Q: What does HLE17 give for ordered In0.625Al0.375As in Cm, #8?
A: The computed maximum bandgap in the neighbourhood of the Fermi energy is 0.627 eV and the computed E_LUMO − E_HOMO is 0.627 eV.

Task: estimate the r2SCAN result for a neutral Cr vacancy in Ca2CrNbO6 in P21/c (40-atom cell) (remark: not the ground state; doubtful).
Answer: computed maximum bandgap in the neighbourhood of the Fermi energy 1.004 eV

Task: estimate the LDA result for AgCu8Se6 in R-3, #148.
Answer: DOS within ~0.4 eV of EF 0.534 states/eV per atom

Q: What does r2SCAN give for vanadium on the bismuth site in Bi2Si3O9 in P63/m, #176 (1 of 4 replaced)?
A: The ΔE_sub is -1.09 eV.

Q: What does PBEsol give for a neutral palladium self-interstitial in Pd3S4 in Fd-3m, #227 (56-atom host supercell)?
A: The DOS within ~0.4 eV of EF is 0.433 states/eV per atom.

Task: estimate the PBEsol result for a neutral Al vacancy (site 1 of 4) in In3Al4P2As5 in Cm (42-atom cell) (remark: doubtful).
Answer: cell spin magnetic moment 0.170 Bohr magnetons and maximum local spin moment 0.020 Bohr magnetons

Task: estimate the mBEEF result for the (0001) facet of Y2Pt6Si in R-3m, #166 (thickness t = 5.8 Å).
Answer: DOS within ~0.2 eV of EF 0.541 states/eV per atom

Task: estimate the mBEEF result for Ba6MgPbO2 in Fm-3m.
Answer: DOS within ~0.4 eV of EF 0.656 states/eV per atom